Relaxed structures from a DFT study of the ligand transfer F* + SiCl3(CH3) → Cl* + SiFCl2(CH3), which hands Cl to a top In atom (originally bonded to 6 F) on InF3(01-12)

They can include metastable forms and reference structures, such as a clean host or a free molecule. Learned potentials proposed many of the starting structures, and made any amorphous part.

A slab (CCl3F72H3In24Si), relaxed in r2SCAN+rVV10 with the first 24 atoms held:
104
Lattice="11.4597 0 0 5.7299 10.2496 0 0 0 27.5" pbc="T T F"
F 4.925 1.24 6.003
F 10.655 1.24 6.003
F 7.801 6.435 6
F 13.531 6.436 6
F 10.554 8.828 6.565
F 16.284 8.828 6.565
F 7.689 9.105 6.56
F 13.419 9.105 6.56
F 5.389 3.709 6.727
F 11.118 3.709 6.727
F 2.524 3.971 6.723
F 8.254 3.971 6.723
In 0.406 0.037 7.272
In 6.136 0.037 7.272
F 1.966 1.437 7.312
F 7.696 1.437 7.312
In 3.796 2.465 7.317
In 9.526 2.465 7.317
In 6.662 5.218 7.319
In 12.392 5.218 7.319
F 4.825 6.239 7.313
F 10.555 6.239 7.314
In 9 7.645 7.278
In 14.73 7.645 7.277
F 4.732 0.997 8.484
F 10.459 0.993 8.482
F 7.56 6.719 8.464
F 13.292 6.714 8.463
F 9.628 8.38 9.12
F 15.354 8.355 9.137
F 6.769 9.579 9.122
F 12.505 9.575 9.117
F 3.717 3.347 9.196
F 9.447 3.331 9.203
F 6.605 4.317 9.196
F 12.35 4.306 9.19
F 11.57 6.763 10.505
F 3.002 0.873 10.598
F 8.744 0.866 10.62
F 8.778 5.909 10.629
F 14.519 5.913 10.633
F 5.835 6.761 10.553
F 5.951 1.763 10.704
F 11.683 1.759 10.72
In 4.084 2.564 11.095
In 9.822 2.563 11.115
In 6.933 5.098 11.114
In 12.669 5.11 11.099
In 9.79 7.65 11.076
In 15.517 7.654 11.114
In 6.941 10.231 11.099
In 12.669 10.237 11.089
F 7.931 8.458 11.489
F 13.657 8.47 11.514
F 5.092 4.288 11.616
F 10.823 4.306 11.581
F 10.866 9.353 11.556
F 16.596 9.358 11.575
F 8.038 3.439 11.672
F 2.309 3.452 11.68
F 7.238 5.851 13.037
F 12.987 5.902 13.018
F 4.387 6.903 13.038
F 10.194 6.878 12.973
F 1.394 0.649 13.071
F 7.103 0.644 13.065
F 4.242 1.82 13.05
F 9.961 1.866 13.093
F 9.182 9.237 13.7
F 6.372 3.435 13.771
F 12.037 3.49 13.75
F 14.934 9.265 13.752
F 6.209 8.736 14.753
F 11.934 8.756 14.832
In 4.864 2.534 14.892
In 10.617 2.551 14.947
F 3.321 3.96 14.887
In 7.22 4.963 14.928
In 12.949 4.99 14.883
In 10.104 7.749 14.852
In 4.356 7.768 14.936
In 7.743 10.146 14.908
In 13.465 10.189 14.908
F 9.064 3.966 14.999
F 8.482 6.54 15.353
F 5.601 6.195 15.457
F 11.356 6.23 15.485
F 14.24 6.476 15.515
F 6.165 1.078 15.642
F 11.9 1.051 15.644
F 3.301 1.374 15.623
F 9.058 1.373 15.658
F 5.998 3.74 16.206
F 11.839 3.754 16.217
F 8.963 8.958 16.183
F 14.585 8.96 16.205
H 4.305 5.169 17.282
Cl 5.629 8.264 17.82
Cl 7.575 5.578 18.125
C 4.348 5.378 18.35
H 3.441 5.903 18.656
Si 5.805 6.423 18.724
H 4.417 4.436 18.896
Cl 5.972 6.772 20.723

A slab (CCl3F72H3In24Si), relaxed in r2SCAN+rVV10 with the first 24 atoms held:
104
Lattice="11.4597 0 0 5.7299 10.2496 0 0 0 27.5" pbc="T T F"
F 4.925 1.24 6.003
F 10.655 1.24 6.003
F 7.801 6.435 6
F 13.531 6.436 6
F 10.554 8.828 6.565
F 16.284 8.828 6.565
F 7.689 9.105 6.56
F 13.419 9.105 6.56
F 5.389 3.709 6.727
F 11.118 3.709 6.727
F 2.524 3.971 6.723
F 8.254 3.971 6.723
In 0.406 0.037 7.272
In 6.136 0.037 7.272
F 1.966 1.437 7.312
F 7.696 1.437 7.312
In 3.796 2.465 7.317
In 9.526 2.465 7.317
In 6.662 5.218 7.319
In 12.392 5.218 7.319
F 4.825 6.239 7.313
F 10.555 6.239 7.314
In 9 7.645 7.278
In 14.73 7.645 7.277
F 4.729 0.993 8.483
F 10.459 0.994 8.483
F 7.558 6.72 8.463
F 13.29 6.717 8.464
F 9.633 8.372 9.122
F 15.36 8.366 9.128
F 6.767 9.59 9.128
F 12.498 9.576 9.119
F 3.712 3.33 9.204
F 9.439 3.324 9.206
F 6.613 4.307 9.19
F 12.356 4.299 9.184
F 5.833 6.754 10.525
F 11.568 6.758 10.508
F 3.008 0.862 10.623
F 8.739 0.859 10.632
F 8.782 5.899 10.618
F 14.522 5.9 10.617
F 11.682 1.75 10.733
F 5.947 1.753 10.714
In 4.084 2.559 11.112
In 9.819 2.559 11.117
In 6.935 5.099 11.104
In 12.671 5.104 11.092
In 9.788 7.639 11.08
In 15.517 7.644 11.093
In 6.941 10.224 11.116
In 12.663 10.225 11.095
F 7.923 8.438 11.469
F 13.65 8.447 11.475
F 5.092 4.293 11.595
F 10.82 4.307 11.559
F 10.867 9.334 11.584
F 16.599 9.338 11.59
F 8.038 3.446 11.686
F 2.311 3.453 11.696
F 7.251 5.893 13.021
F 13.002 5.913 13.001
F 10.172 6.849 12.981
F 4.426 6.863 13.002
F 1.41 0.614 13.092
F 7.088 0.629 13.071
F 4.25 1.832 13.074
F 9.976 1.866 13.088
F 12.001 3.526 13.737
F 9.123 9.176 13.711
F 14.862 9.199 13.704
F 6.328 3.48 13.754
F 6.182 8.751 14.812
In 4.877 2.549 14.92
F 3.323 3.96 14.905
In 7.198 4.997 14.897
In 12.954 4.996 14.863
In 4.345 7.745 14.881
In 10.09 7.719 14.861
F 11.928 8.732 14.856
In 13.455 10.157 14.911
In 10.588 2.586 14.951
F 9.05 4.004 14.959
In 7.741 10.132 14.956
F 5.611 6.241 15.508
F 11.341 6.207 15.475
F 8.456 6.531 15.468
F 14.213 6.505 15.48
F 6.16 1.07 15.644
F 11.925 1.128 15.598
F 3.312 1.372 15.637
F 9.003 1.396 15.578
F 6.061 3.764 16.21
F 11.862 3.767 16.21
F 9.045 8.974 16.193
F 14.688 8.983 16.191
H 1.95 2.354 17.486
Cl 6.511 9.41 17.96
Cl 10.249 1.806 18.366
C 1.98 2.073 18.538
H 2.922 1.565 18.75
Si 0.57 0.969 18.92
H 1.915 2.977 19.147
Cl 0.461 0.562 20.913

A slab (CCl3F72H3In24Si), relaxed in r2SCAN+rVV10 with the first 24 atoms held:
104
Lattice="11.4597 0 0 5.7299 10.2496 0 0 0 27.5" pbc="T T F"
F 4.925 1.24 6.003
F 10.655 1.24 6.003
F 7.801 6.435 6
F 13.531 6.436 6
F 10.554 8.828 6.565
F 16.284 8.828 6.565
F 7.689 9.105 6.56
F 13.419 9.105 6.56
F 5.389 3.709 6.727
F 11.118 3.709 6.727
F 2.524 3.971 6.723
F 8.254 3.971 6.723
In 0.406 0.037 7.272
In 6.136 0.037 7.272
F 1.966 1.437 7.312
F 7.696 1.437 7.312
In 3.796 2.465 7.317
In 9.526 2.465 7.317
In 6.662 5.218 7.319
In 12.392 5.218 7.319
F 4.825 6.239 7.313
F 10.555 6.239 7.314
In 9 7.645 7.278
In 14.73 7.645 7.277
F 4.727 0.993 8.483
F 10.455 0.987 8.48
F 7.562 6.722 8.463
F 13.294 6.712 8.465
F 9.626 8.392 9.115
F 15.361 8.361 9.13
F 6.764 9.58 9.125
F 12.505 9.578 9.117
F 3.716 3.338 9.2
F 9.444 3.315 9.211
F 6.601 4.333 9.206
F 12.357 4.288 9.177
F 11.556 6.751 10.482
F 2.997 0.866 10.614
F 8.75 0.856 10.648
F 8.765 5.906 10.64
F 14.529 5.896 10.615
F 5.837 6.758 10.55
F 5.948 1.756 10.704
F 11.672 1.752 10.73
In 4.081 2.558 11.103
In 9.817 2.565 11.137
In 6.924 5.098 11.141
In 12.67 5.107 11.075
In 9.784 7.648 11.061
In 15.513 7.645 11.098
In 6.931 10.226 11.105
In 12.667 10.232 11.092
F 13.645 8.446 11.474
F 7.926 8.454 11.487
F 5.087 4.279 11.635
F 10.823 4.314 11.564
F 10.867 9.342 11.564
F 16.595 9.339 11.594
F 8.028 3.435 11.679
F 2.304 3.45 11.684
F 12.996 5.92 12.979
F 4.429 6.869 13.01
F 10.175 6.893 12.963
F 1.359 0.632 13.084
F 7.089 0.618 13.072
F 4.259 1.805 13.051
F 9.958 1.899 13.121
F 7.225 5.855 13.072
F 12 3.504 13.746
F 14.867 9.198 13.711
F 9.146 9.253 13.705
F 6.393 3.448 13.795
F 3.336 3.973 14.781
In 12.968 4.992 14.833
In 10.082 7.766 14.837
In 4.871 2.54 14.89
In 4.347 7.744 14.89
F 6.17 8.785 14.904
F 11.922 8.751 14.887
In 7.73 10.179 14.932
In 13.464 10.164 14.915
In 10.599 2.592 14.995
In 7.195 4.984 14.981
F 9.049 3.995 15.052
F 11.34 6.222 15.408
F 8.481 6.554 15.393
F 5.619 6.262 15.544
F 14.218 6.494 15.482
F 6.175 1.081 15.639
F 9.054 1.348 15.612
F 3.298 1.401 15.63
F 11.917 1.12 15.671
F 5.95 3.762 16.217
F 11.887 3.805 16.215
F 8.97 8.984 16.188
F 14.669 8.962 16.199
H 10.853 5.775 17.507
Cl 9.548 2.779 18.23
Cl 7.55 5.42 18.154
C 10.696 5.758 18.585
H 10.494 6.77 18.942
Si 9.279 4.668 18.97
H 11.603 5.384 19.062
Cl 8.969 4.508 20.975

A slab (CCl3F72H3In24Si), relaxed in r2SCAN+rVV10 with the first 24 atoms held:
104
Lattice="11.4597 0 0 5.7299 10.2496 0 0 0 27.5" pbc="T T F"
F 4.925 1.24 6.003
F 10.655 1.24 6.003
F 7.801 6.435 6
F 13.531 6.436 6
F 10.554 8.828 6.565
F 16.284 8.828 6.565
F 7.689 9.105 6.56
F 13.419 9.105 6.56
F 5.389 3.709 6.727
F 11.118 3.709 6.727
F 2.524 3.971 6.723
F 8.254 3.971 6.723
In 0.406 0.037 7.272
In 6.136 0.037 7.272
F 1.966 1.437 7.312
F 7.696 1.437 7.312
In 3.796 2.465 7.317
In 9.526 2.465 7.317
In 6.662 5.218 7.319
In 12.392 5.218 7.319
F 4.825 6.239 7.313
F 10.555 6.239 7.314
In 9 7.645 7.278
In 14.73 7.645 7.277
F 4.726 0.994 8.482
F 10.464 0.997 8.484
F 7.559 6.72 8.464
F 13.289 6.717 8.461
F 9.626 8.377 9.123
F 15.351 8.359 9.136
F 6.769 9.584 9.128
F 12.497 9.571 9.118
F 9.454 3.335 9.201
F 3.72 3.357 9.188
F 6.605 4.318 9.194
F 12.354 4.304 9.189
F 11.578 6.763 10.507
F 2.995 0.88 10.591
F 8.745 0.866 10.613
F 8.779 5.92 10.634
F 14.518 5.915 10.626
F 5.837 6.773 10.555
F 5.96 1.769 10.679
F 11.685 1.758 10.738
In 4.092 2.565 11.08
In 9.822 2.563 11.114
In 6.932 5.103 11.11
In 12.674 5.105 11.099
In 9.803 7.652 11.08
In 15.513 7.658 11.113
In 6.945 10.23 11.114
In 12.666 10.242 11.087
F 7.962 8.48 11.534
F 13.654 8.476 11.516
F 5.09 4.29 11.609
F 10.825 4.307 11.582
F 10.861 9.366 11.572
F 16.599 9.356 11.575
F 8.04 3.444 11.659
F 2.319 3.45 11.68
F 4.275 1.792 13.014
F 7.221 5.855 13.025
F 12.996 5.891 13.018
F 4.36 6.902 13.035
F 10.219 6.902 12.981
F 1.389 0.618 13.101
F 7.117 0.668 13.052
F 9.95 1.874 13.095
F 12.045 3.467 13.745
F 6.394 3.432 13.751
F 9.177 9.232 13.847
F 14.952 9.274 13.75
F 12.02 8.685 14.75
F 3.396 4.018 14.807
F 6.192 8.711 14.804
In 4.875 2.527 14.852
In 10.6 2.566 14.948
In 7.219 4.968 14.919
In 12.985 4.957 14.871
In 10.171 7.714 14.887
In 15.791 7.753 14.939
In 13.467 10.192 14.89
F 9.082 4.004 14.999
In 7.693 10.16 14.97
F 8.469 6.563 15.29
F 5.554 6.146 15.418
F 3.209 1.494 15.548
F 11.379 6.163 15.491
F 6.095 1.005 15.603
F 9.001 1.419 15.646
F 14.228 6.467 15.556
F 11.813 1.029 15.669
F 6.043 3.684 16.185
F 11.887 3.714 16.211
F 14.586 8.98 16.201
Cl 9.076 8.998 16.779
H 4.148 5.066 17.326
F 7.22 5.677 17.528
Cl 5.512 8.072 17.851
C 4.542 5.071 18.342
Si 6.001 6.166 18.436
H 4.817 4.053 18.622
H 3.774 5.434 19.026
Cl 6.757 6.283 20.316

A slab (CCl3F72H3In24Si), relaxed in r2SCAN+rVV10 with the first 24 atoms held:
104
Lattice="11.4597 0 0 5.7299 10.2496 0 0 0 27.5" pbc="T T F"
F 4.925 1.24 6.003
F 10.655 1.24 6.003
F 7.801 6.435 6
F 13.531 6.436 6
F 10.554 8.828 6.565
F 16.284 8.828 6.565
F 7.689 9.105 6.56
F 13.419 9.105 6.56
F 5.389 3.709 6.727
F 11.118 3.709 6.727
F 2.524 3.971 6.723
F 8.254 3.971 6.723
In 0.406 0.037 7.272
In 6.136 0.037 7.272
F 1.966 1.437 7.312
F 7.696 1.437 7.312
In 3.796 2.465 7.317
In 9.526 2.465 7.317
In 6.662 5.218 7.319
In 12.392 5.218 7.319
F 4.825 6.239 7.313
F 10.555 6.239 7.314
In 9 7.645 7.278
In 14.73 7.645 7.277
F 4.728 0.992 8.482
F 10.462 0.997 8.484
F 7.553 6.721 8.463
F 13.286 6.719 8.461
F 9.627 8.37 9.128
F 15.35 8.354 9.14
F 6.775 9.587 9.126
F 12.494 9.565 9.117
F 3.721 3.348 9.194
F 9.456 3.344 9.196
F 6.616 4.301 9.183
F 12.349 4.315 9.194
F 5.845 6.782 10.547
F 11.585 6.776 10.534
F 3.008 0.883 10.604
F 8.736 0.879 10.595
F 8.798 5.921 10.606
F 14.516 5.927 10.635
F 5.96 1.77 10.686
F 11.695 1.769 10.716
In 4.099 2.573 11.097
In 9.828 2.564 11.101
In 6.948 5.111 11.079
In 12.675 5.11 11.107
In 9.801 7.655 11.094
In 15.522 7.663 11.124
In 6.948 10.241 11.106
In 12.666 10.241 11.082
F 7.959 8.488 11.531
F 13.666 8.49 11.529
F 5.101 4.31 11.58
F 10.829 4.304 11.591
F 10.865 9.364 11.585
F 16.599 9.374 11.568
F 2.324 3.458 11.682
F 8.053 3.457 11.661
F 7.127 0.67 13.045
F 4.272 1.813 13.04
F 7.28 5.89 12.982
F 12.977 5.897 13.027
F 4.373 6.919 13.044
F 10.173 6.887 13.006
F 1.399 0.649 13.088
F 9.98 1.838 13.066
F 6.358 3.436 13.707
F 12.073 3.464 13.744
F 9.165 9.21 13.849
F 14.958 9.265 13.784
F 3.391 4.03 14.804
In 7.227 4.959 14.837
F 6.202 8.734 14.764
F 11.967 8.703 14.766
In 4.878 2.561 14.882
In 10.607 2.558 14.912
F 9.09 3.986 14.876
In 12.985 4.968 14.884
In 10.134 7.695 14.915
In 13.447 10.183 14.883
In 4.357 7.749 14.974
In 7.697 10.182 14.95
F 5.598 6.142 15.361
F 8.478 6.488 15.42
F 11.378 6.173 15.511
F 14.222 6.492 15.539
F 6.104 1.033 15.606
F 9.008 1.413 15.631
F 3.217 1.502 15.56
F 11.815 1.034 15.677
F 6.113 3.719 16.172
F 11.858 3.716 16.202
F 14.542 8.994 16.222
Cl 9.018 9.004 16.785
F 5.26 7.988 17.241
H 9.671 0.453 17.897
H 11.404 0.6 18.242
C 10.463 0.17 18.591
Si 4.87 8.601 18.683
Cl 14.623 7.676 19.258
H 10.241 0.577 19.578
Cl 6.393 8.02 19.894
